{"formula": "antiperovskite Ba3SnO", "sg": "Pm-3m", "case": "Si substituting for Sn, 1 in 7", "xc": "r²SCAN", "substitution energy [eV]": 1.33}
{"formula": "barium zirconate", "sg": "Imma", "case": "point defect Bi_Zr, 1 in 8", "xc": "HSE", "remark": "doubtful", "substitution energy [eV]": 9.13}
{"formula": "NaH2I", "sg": "P21/m", "case": "point defect Te_I, 1 in 8", "xc": "SCAN+rVV10", "remark": "doubtful: it includes the strain energy of another functional's geometry", "substitution energy [eV]": 2.73}
{"formula": "galena (lead sulfide)", "sg": "Fm-3m", "case": "point defect Ru_Pb, 1 in 16", "xc": "r²SCAN-L", "remark": "doubtful: it includes the strain energy of another functional's geometry", "substitution energy [eV]": 2.87}
{"formula": "scheelite-type ScVO4", "sg": "I41/a", "case": "Te substituting for V, 1 in 4", "xc": "optB88-vdW", "remark": "doubtful: it includes the strain energy of another functional's geometry", "substitution energy [eV]": 6.33}
{"formula": "SrLaY2Co", "sg": "P2/m", "case": "point defect Sc_La, 1 in 6", "xc": "HSE", "substitution energy [eV]": 0.18}
{"formula": "CaY2Al9", "sg": "R-3m", "case": "point defect Sr_Y, 1 in 8", "xc": "vdW-DF3-opt1", "remark": "doubtful: it includes the strain energy of another functional's geometry", "substitution energy [eV]": 0.91}
{"formula": "Au2CuIn2Sn", "sg": "P-4m2", "case": "point defect Pb_In (4-fold site), 1 in 8", "xc": "r²SCAN", "substitution energy [eV]": 0.56}
{"formula": "Cd2GeAs4", "sg": "Pnma", "case": "point defect Cu_Cd, 1 in 8", "xc": "rMS-RPBEl", "remark": "doubtful: it includes the strain energy of another functional's geometry", "substitution energy [eV]": 0.69}
{"formula": "Y2Sc3InN6", "sg": "C2", "case": "point defect C_N (site 1 of 3), 1 in 18", "xc": "r²SCAN", "substitution energy [eV]": 3.92}
{"formula": "PtPdNi6", "sg": "P4/mmm", "case": "point defect Co_Pd, 1 in 4", "xc": "GGA-PBEsol", "substitution energy [eV]": -0.03}
{"formula": "V2MoCr", "sg": "Fm-3m", "case": "Nb substituting for Mo, 1 in 8", "xc": "GGA-PBEsol", "substitution energy [eV]": 0.57}